With r2SCAN meta-GGA, we obtain for orthorhombic Fe13Ni3 (Amm2, No. 38) a mean Bader basin volume (Fe) of 11.5 Å³ and a mean Bader basin volume (Ni) of 12.2 Å³.

With r2SCAN+U, we obtain for MnGa2F6 (C2/c) an electrons per atom (filled shells, Mn 3d) of 5.1, a band centre from the valence band top (filled shells, Mn 3d) of -1.45 eV, an electrons per atom (filled shells, Ga 4s) of 0.7, a band centre from the valence band top (filled shells, Ga 4s) of -4.93 eV, an electrons per atom (filled shells, Ga 4p) of 0.9 and a band centre from the valence band top (filled shells, Ga 4p) of -3.75 eV.

In experiments on PbCu(SO4)(OH)2 (P21/m), the refractive index is 1.83 (linarite, at 589 nm, birefringent, single value) and the size of the birefringence is 0.05 (linarite). With r2SCAN+rVV10 shifted to the HSE06 gap, we obtain for PbCu(SO4)(OH)2 (P21/m) a refractive index at long wavelengths of 1.76, an electronic permittivity of 3.11, a refractive index at 589 nm of 1.78, a birefringence at long wavelengths of 0.027, a birefringence at 589 nm of 0.030 and a Abbe number of 57.

With r2SCAN+rVV10, we obtain for triclinic C12H6N2O9Re2 (P-1, No. 2) an electrons per atom (filled shells, N 2p) of 3.8, a band centre from the valence band top (filled shells, N 2p) of -5.84 eV, an electrons per atom (filled shells, H 1s) of 0.6 and a band centre from the valence band top (filled shells, H 1s) of -6.58 eV.

Calculations on orthorhombic Sc2Cu2Sn (Cmmm, No. 65) with r2SCAN meta-GGA yield a nearest neighbours (Cu–Cu) of 2.44 Å, a nearest neighbours (Cu–Sn) of 2.66 Å and a nearest neighbours (Sc–Cu) of 2.73 Å.

Calculations on LaTaN3 (Cm) with r2SCAN meta-GGA yield an electrons per atom (filled shells, La 5d) of 1.4, a band centre from the valence band top (filled shells, La 5d) of -2.87 eV, an electrons per atom (filled shells, La 4f) of 0.3, a band centre from the valence band top (filled shells, La 4f) of -1.45 eV, an electrons per atom (filled shells, Ta 5d) of 2.7 and a band centre from the valence band top (filled shells, Ta 5d) of -3.64 eV.

Calculations on Cu2CdSiSe2S2 (C2) with r2SCAN + SOC yield a valence spin splitting of 1 meV, a valence spin splitting coefficient α of 0.11 eV Å, a conduction spin splitting of 0.00 meV and a conduction spin splitting coefficient α of 0.06 eV Å.

Calculations on 119Sn Mössbauer spectroscopy of rhombohedral SnBiP2 (R-3m, No. 166) with r2SCAN meta-GGA yield an isomer shift against CaSnO3 or SnO2 (Sn) of 2.38 mm/s, a quadrupole splitting (Sn) of -0.07 mm/s, a field gradient Vzz (Sn) of 0.89 ×10²¹ V/m² and a field gradient's asymmetry (Sn) of 0.00.

Calculations on monoclinic Ba2ScMg2Bi4 (C2/m, No. 12) with r2SCAN+rVV10 yield a permittivity at 633 nm (ε1) of 10 and a permittivity at 633 nm (ε2) of 11.

Calculations on orthorhombic La6RhAg5 (Cmmm, No. 65) with r2SCAN meta-GGA yield an electrons per atom (filled shells, Ag 4d) of 9.7 and a band centre from the Fermi level (filled shells, Ag 4d) of -5.08 eV.

Calculations on tetragonal AgGa8 (I4/mmm, No. 139) with r2SCAN meta-GGA yield a states at the Fermi level per eV per atom of its element (Ag 4d) of 0.062, a states at the Fermi level per eV per atom of its element (Ga 4s) of 0.13 and a states at the Fermi level per eV per atom of its element (Ga 4p) of 0.24.

With r2SCAN meta-GGA, we obtain for Mn3ZnN antiperovskite a mean Bader charge (Mn) of 0.71 e, a mean Bader charge (Zn) of -0.46 e and a mean Bader charge (N) of -1.68 e.

With r2SCAN+rVV10, we obtain for orthorhombic indium monofluoride (Aem2, No. 39) a mean Bader basin volume (In) of 24.8 Å³ and a mean Bader basin volume (F) of 13.3 Å³.

With r2SCAN+U, we obtain for NiSbO4 (I41md) a mean Bader charge (Ni) of 1.51 e, a mean Bader charge (Sb) of 3.10 e and a mean Bader charge (O) of -1.15 e.

With r2SCAN meta-GGA, we obtain for tetragonal Mg2TaPt9 (P4/mmm, No. 123) a mean Bader basin volume (Mg) of 5.0 Å³, a mean Bader basin volume (Ta) of 11.4 Å³ and a mean Bader basin volume (Pt) of 18.0 Å³.

Calculations on trigonal RbPdCr2O8 (P-3, No. 147) with r2SCAN meta-GGA yield a mean Bader basin volume (Rb) of 25.4 Å³, a mean Bader basin volume (Pd) of 11.8 Å³, a mean Bader basin volume (Cr) of 7.4 Å³ and a mean Bader basin volume (O) of 16.0 Å³.

Calculations on LuOBr (P4/nmm) with r2SCAN+rVV10 yield an electron density of states mass of 0.62 m_e, an effective density of conduction states at 300 K of 1.2e+19 per cm³, a distance to the next conduction band of 0.26 eV, a hole mass of 1.7 m_e, a hole density of states mass of 1.8 m_e and an effective density of valence states at 300 K of 6.1e+19 per cm³.

With r2SCAN+rVV10, we obtain for tetragonal AgAlSiSe4 (I-4, No. 82) a bulk modulus of 41 GPa.

Calculations on tetragonal La5Zn4Sn (P4/mmm, No. 123) with r2SCAN meta-GGA yield a net magnetic moment of 0.00 μB per atom.

With r2SCAN + SOC, we obtain for K2AgGeBr5 (Cmc21) a valence spin splitting of 0.00 meV, a valence spin splitting coefficient α of 0.12 eV Å and a conduction spin splitting of 4 meV.

With r2SCAN meta-GGA, we obtain for orthorhombic IrCuGa2 (Cmme, No. 67) a reflectance (450 nm) of 52 %, a reflectance (550 nm) of 51 %, a reflectance (633 nm) of 53 % and a reflectance (650 nm) of 53 %.

Calculations on tetragonal Sc2NiAu3 (P4mm, No. 99) with r2SCAN meta-GGA yield a reflectance (450 nm) of 48 %, a reflectance (550 nm) of 48 %, a reflectance (633 nm) of 42 % and a reflectance (650 nm) of 41 %.

With r2SCAN meta-GGA, we obtain for hexagonal CoNi7 (P-6m2, No. 187) a plasma frequency of 6.10 eV, a rms Fermi velocity of 3.06 ×10⁵ m/s, a resistivity times mean free path of 6.41 ×10⁻¹⁶ Ω m², a lowest plasma frequency of 5.95 eV, a highest plasma frequency of 6.18 eV and a resistivity times mean free path along best axis of 6.21 ×10⁻¹⁶ Ω m².

With r2SCAN+rVV10 shifted to the HSE06 gap, we obtain for orthorhombic ZrSnSe2S2 (Pmn21, No. 31) a refractive index at long wavelengths of 3.04, an electronic permittivity of 9.24, a refractive index at 589 nm of 3.46, a birefringence at long wavelengths of 0.364, a birefringence at 589 nm of 0.795 and an onset of direct absorption at 1 per μm of 1.42 eV.

Calculations on rhombohedral K2ScV3F12 (R-3m, No. 166) with r2SCAN+U yield a site moments (V) of 2.02 μB.

Calculations on tetragonal YCrAl5 (P4/mmm, No. 123) with r2SCAN meta-GGA yield a volume of 18.6 Å³ per atom.

Calculations on Ca2TaVO6 (P-1) with r2SCAN+U yield a mean Bader charge (Ca) of 1.61 e, a mean Bader charge (Ta) of 2.97 e, a mean Bader charge (V) of 1.98 e and a mean Bader charge (O) of -1.36 e.

With r2SCAN+rVV10, we obtain for orthorhombic Sc3HfBi4 (Cmmm, No. 65) a states at the Fermi level per eV per atom of its element (Sc 3d) of 0.46, a states at the Fermi level per eV per atom of its element (Hf 5d) of 0.78, a states at the Fermi level per eV per atom of its element (Bi 6s) of 0.004 and a states at the Fermi level per eV per atom of its element (Bi 6p) of 0.085.

With r2SCAN meta-GGA, we obtain for cubic TiMnRhIr (F-43m, No. 216) a sizes of spin moments (with spin-orbit coupling, Mn) of 3.95 μB, a sizes of spin moments (with spin-orbit coupling, Rh) of 0.54 μB, a sizes of spin moments (with spin-orbit coupling, Ir) of 0.35 μB and a net spin moment (with spin-orbit coupling) of 4.94 μB per formula unit.

Calculations on orthorhombic CeNiZn2 (Cmcm, No. 63) with r2SCAN meta-GGA yield a resistivity times mean free path along worst axis of 38.4 ×10⁻¹⁶ Ω m².

Calculations on orthorhombic CoAsTe (Pbca, No. 61) with r2SCAN meta-GGA yield a formation energy of -0.22 eV per atom.

Calculations on tetragonal Nb5Mo4Zn (P4/mmm, No. 123) with r2SCAN meta-GGA yield a mean Bader charge (Nb) of 0.61 e, a mean Bader charge (Mo) of -0.59 e and a mean Bader charge (Zn) of -0.69 e.